First-principles data

compound & space group & functional & volume per atom [Å³/atom] \\
\hline
AgIrZr4 & P4/mmm, tetragonal & r2SCAN & 20 \\
PaPb2AgS5 & Cmc2_1, orthorhombic & r2SCAN+rVV10 & 25 \\
In12ZnCa3 & P4/mmm, tetragonal & r2SCAN & 25 \\
NH4MnBr3 & P6_3, hexagonal & r2SCAN+U+rVV10 & 17 \\
Ni4MnSb & C2/m, monoclinic & r2SCAN & 12 \\
C13H10ClFO3S2 & P-1, triclinic & r2SCAN+rVV10 & 11 \\
TaAgCaS4 & Cmcm, orthorhombic & r2SCAN+rVV10 & 25 \\
Rb2Sc4O7 & P-31m & r2SCAN & 15 \\
MgKSbTe3 & P2_1/m, monoclinic & r2SCAN+rVV10 & 36 \\
KAgSeCl6 & P312 & r2SCAN+rVV10 & 28 \\
NbPd4Al5 & P4/mmm & r2SCAN & 15 \\
PuFeAcO6 & P312, trigonal & r2SCAN+U & 15 \\